First-principles data

* [Cr(C10H12N2O8)]⁻(aq), distorted octahedral, quartet, ligand bound by 2 amine N and 4 carboxyl O; ligand, in any protonation state: ethylenediaminetetraacetate: ωB97M-V/SMD//B3LYP-D4 with no outer waters Cr IAO atomic charge 1.41 e, intrinsic atomic orbital charge on the ethylenediaminetetraacetate ligand -2.42 e, Cr atomic spin density 2.95